Simulation summary

DFT-PBEsol gives barium zirconium titanium oxide (Ba2ZrTiO6) in P4/mmm, tetragonal (-0.5% biaxial strain parallel to (100)) a strain energy per atom of 0.894 meV atom⁻¹ and a ⟨σ_∥⟩ (tension positive) of -1.835 GPa.
PET-OMAD-S (machine-learned potential) predicts that barium lanthanum niobium sulfide (Ba2LaNbS6) in C2/m, monoclinic (+1.6% biaxial strain parallel to (001)) has a strain energy per atom of 1.757 meV atom⁻¹ and a ⟨σ_∥⟩ (tension positive) of 0.644 GPa.
BLYP+D3 gives CsCuCl3 in C2221 (-0.5% biaxial strain in the (001) plane) a strain energy per atom of 0.218 meV atom⁻¹ and a ⟨σ_∥⟩ (tension positive) of -0.250 GPa.
GFN1-xTB (tight binding) gives InGaAlP3 in P3m1 (+2% biaxial strain in the (0001) plane, other dimensions held) a strain energy per atom of 8.848 meV atom⁻¹ and a ⟨σ_∥⟩ (tension positive) of 2.960 GPa.
DFT-PBE gives barium strontium niobium oxide (Ba3SrNb2O9) in P-3m1, trigonal (-1.5% biaxial strain parallel to (0001)) a strain energy per atom of 4.510 meV atom⁻¹ and a ⟨σ_∥⟩ (tension positive) of -2.891 GPa.
PET-OMat-S (machine-learned potential) predicts that Na2BiSbO6 in R3 (+0.5% biaxial strain in the (0001) plane) has a strain energy per atom of 0.516 meV atom⁻¹ and a ⟨σ_∥⟩ (tension positive) of 1.138 GPa.
PET-OMat-S (machine-learned potential) gives rock-salt LuS (-3% biaxial strain parallel to (110)) a strain energy per atom of 17.88 meV atom⁻¹ and a ⟨σ_∥⟩ (tension positive) of -5.463 GPa.
PET-MAD-S 1.6 (machine-learned potential) gives a two-dimensional structure of C (-3% in-plane biaxial strain) a strain energy per atom of 67.91 meV atom⁻¹ and a mean normal membrane stress (tension positive) of -15.76 N/m.
DFT-PBE gives the Fe-Co-Pt-Ni compound Fe2Co2PtNi in P4mm, tetragonal (+3.6% biaxial strain parallel to (001)) (remark: doubtful) a strain energy per atom of 15.21 meV atom⁻¹.
DFT-r2SCAN gives Cs2AlGaS4 in C2 (+2.4% biaxial strain in the (001) plane, other dimensions held) a strain energy per atom of 2.948 meV atom⁻¹ and a ⟨σ_∥⟩ (tension positive) of 0.687 GPa.
GFN1-xTB (tight binding) gives CoNiSi4 in R-3m (+3% biaxial strain in the (0001) plane, other dimensions held) a strain energy per atom of 21.32 meV atom⁻¹ and a ⟨σ_∥⟩ (tension positive) of 7.309 GPa.
MACE-MPA-0+D3(BJ) (machine-learned potential) predicts that Mg4AlNbO8 in I-4 (+3.38% shear strain between [001] and [100]) has a strain energy per atom of 2.109 meV atom⁻¹ and a shear stress component of 1.566 GPa.
SevenNet-l3i5 (machine-learned potential) predicts that the Ru-Co compound RuCo3 in R-3m, rhombohedral (-3% (0001) biaxial strain, out-of-plane dimension fixed) has a strain energy per atom of 38.22 meV atom⁻¹ and a ⟨σ_∥⟩ (tension positive) of -19.00 GPa.
rSCAN predicts that GeSi3Sn4 in Pmm2, orthorhombic (-1.2% biaxial strain parallel to (010)) has a strain energy per atom of 3.337 meV atom⁻¹ and a ⟨σ_∥⟩ (tension positive) of -1.634 GPa.
PET-OMat-S (machine-learned potential) gives cobalt nickel silicide (CoNi2Si6) in P-3m1, trigonal (-3% biaxial strain parallel to (0001)) a strain energy per atom of 17.91 meV atom⁻¹ and a ⟨σ_∥⟩ (tension positive) of -7.845 GPa.
EAM (force field) gives Fe4CoPt2Ni in Amm2 (+1.8% shear strain between [001] and [010]) a strain energy per atom of -0.736 meV atom⁻¹ and a shear stress component of -2.114 GPa.
DFT-PBEsol gives gallium aluminum phosphide (Ga2AlP3) in P3m1, trigonal (ε_[1-100] = +2.4%, uniaxial) a strain energy per atom of 4.760 meV atom⁻¹ and a σ (uniaxial, tension positive) of 3.150 GPa.
SevenNet-l3i5+D3(BJ) (machine-learned potential) predicts that S7SeW4 in R3m, rhombohedral (+1% (0001) biaxial strain, out-of-plane dimension fixed) has a strain energy per atom of 3.015 meV atom⁻¹ and a ⟨σ_∥⟩ (tension positive) of 2.680 GPa.
WC gives Zn5S3SeTe in Imm2 (-1.5% biaxial strain in the (001) plane) a strain energy per atom of 2.315 meV atom⁻¹ and a ⟨σ_∥⟩ (tension positive) of -1.207 GPa.
PET-OMat-S (machine-learned potential) predicts that Ge3O8Si in Immm, orthorhombic (-3% biaxial strain parallel to (001)) has a strain energy per atom of 37.04 meV atom⁻¹ and a ⟨σ_∥⟩ (tension positive) of -22.66 GPa.
DFT-PBE gives Ge2PbSe3 in P-3m1, trigonal (-0.8% biaxial strain parallel to (0001)) a strain energy per atom of 0.971 meV atom⁻¹ and a ⟨σ_∥⟩ (tension positive) of -0.731 GPa.
MACE-MPA-0+D3(BJ) (machine-learned potential) predicts that inverse perovskite AlNTi3 (ε_[110] = +1.5%, uniaxial) has a strain energy per atom of 2.332 meV atom⁻¹ and a σ (uniaxial, tension positive) of 3.594 GPa.
DFT-PBEsol gives mercury zinc selenide (HgZnSe2) in R3m, rhombohedral (-2% biaxial strain parallel to (0001)) a strain energy per atom of 6.489 meV atom⁻¹ and a ⟨σ_∥⟩ (tension positive) of -1.898 GPa.
MACE-MPA-0 (machine-learned potential) gives a two-dimensional structure of tantalum palladium selenide (Ta2PdSe6) (+1.6% in-plane uniaxial strain perpendicular to the shortest lattice vector, other dimensions fixed) a strain energy per atom of 2.235 meV atom⁻¹ and an in-plane uniaxial stress (+ tensile, − compressive) of 1.223 N/m.
PET-OMAD-S+D3(BJ) (machine-learned potential) gives Sb2Se2Te in R-3m (+2% biaxial strain in the (0001) plane) a strain energy per atom of 3.835 meV atom⁻¹ and a ⟨σ_∥⟩ (tension positive) of 1.092 GPa.
DFT-PBEsol gives Ba2TiNbS6 in P-3m1 (-2.4% uniaxial strain along [1-100]) a strain energy per atom of 3.435 meV atom⁻¹ and a σ (uniaxial, tension positive) of -1.973 GPa.
PET-OMAD-S (machine-learned potential) predicts that tungsten tin oxide (WSnO4) in P4/mmm, tetragonal (-2.4% biaxial strain parallel to (110)) has a strain energy per atom of 20.44 meV atom⁻¹ and a ⟨σ_∥⟩ (tension positive) of -13.48 GPa.
PBEsol+D3(BJ) predicts that Cd2SSe in P-6m2 (+2.4% biaxial strain in the (0001) plane, other dimensions held) has a strain energy per atom of 12.89 meV atom⁻¹ and a ⟨σ_∥⟩ (tension positive) of 3.806 GPa.
PET-OMat-S (machine-learned potential) predicts that Li12Mn4O11S in Amm2, orthorhombic (+3% biaxial strain parallel to (010)) (remark: not the ground state) has a strain energy per atom of 9.926 meV atom⁻¹ and a ⟨σ_∥⟩ (tension positive) of 4.468 GPa.
GFN1-xTB (tight binding) gives AlAs2Ga2P in Imm2, orthorhombic (-1% biaxial strain parallel to (001)) a strain energy per atom of 1.341 meV atom⁻¹ and a ⟨σ_∥⟩ (tension positive) of -0.961 GPa.
DFT-r2SCAN predicts that lutetium niobium oxide (LuNbO4) in P2/c, monoclinic (+1.5% (001) biaxial strain, out-of-plane dimension fixed) has a strain energy per atom of 5.182 meV atom⁻¹ and a ⟨σ_∥⟩ (tension positive) of 5.210 GPa.
PET-OMAD-S+D3(BJ) (machine-learned potential) predicts that Br3Cl3Cs2Sn2 in P4mm, tetragonal (+1.6% (110) biaxial strain, out-of-plane dimension fixed) has a strain energy per atom of 2.957 meV atom⁻¹ and a ⟨σ_∥⟩ (tension positive) of 0.824 GPa.